DFT results

| Compound | System | Functional | Normal component of the SiHO2 kinetic energy after 7.74 fs [eV] | Normal component of the SiHO2 kinetic energy after 16.42 fs [eV] | Normal component of the SiHO2 kinetic energy after 26.92 fs [eV] | Normal component of the SiHO2 kinetic energy after 38.92 fs [eV] | Normal component of the SiHO2 kinetic energy after 52.79 fs [eV] | Normal component of the SiHO2 kinetic energy after 68.34 fs [eV] |
|---|---|---|---|---|---|---|---|---|
| Si0.5Ge0.5(100)-(2×1), with one H on each dimer atom, then modified (added O: 6.5 per nm²) | recoil ejection of SiHO2 from the surface, kick along the outward normal to the group SiHO2 as a whole with ligands that it shared with its neighbours, which has 1 Si-O, 1 O-Ge and 1 O-Si bonds to the surface and whose Si lies 1.21 Å below the highest atom, 1.22 nm² cell at 0 K, one trajectory after a recoil of 16.16 eV | r2SCAN molecular dynamics | 12.81 | 8.69 | 6.02 | 4.62 | 3.66 | 2.91 |